First-principles data

Task: estimate the r2SCAN result for CuNiZrLu7Ge6 (space group P-1).
Answer: B_0 95 GPa

Task: estimate the r2SCAN result for RuO3 (space group R-3c).
Answer: B_0 88 GPa

Task: estimate the r2SCAN result for SrAl2ThO6 (space group Cmcm).
Answer: B_0 200 GPa

Task: estimate the r2SCAN result for GaCo3Th2 (space group P63/mmc).
Answer: B_0 104 GPa

Q: What does r2SCAN give for IrCo3Mn2Si2 (space group Pn-3m)?
A: The B_0 is 238 GPa.

Q: What does r2SCAN+rVV10 give for SrPdO3 (space group P63cm)?
A: The B_0 is 91 GPa.

Task: estimate the r2SCAN result for Cu2PdLa4Si3HCl (space group R3m).
Answer: B_0 69 GPa

Task: estimate the r2SCAN result for AlMn4B5 (space group Pmmm).
Answer: B_0 162 GPa

Task: estimate the PBEsol result for OsSb2Se (space group P21/c).
Answer: B_0 107 GPa

Q: What does r2SCAN give for Al2GaGeSiAs3 (space group R3m)?
A: The B_0 is 76 GPa.

Task: estimate the r2SCAN+rVV10 result for alpha-LaS2 (space group P21/c).
Answer: B_0 77 GPa

Task: estimate the r2SCAN result for Zr7Hf6AsN12 (space group P-6m2).
Answer: B_0 249 GPa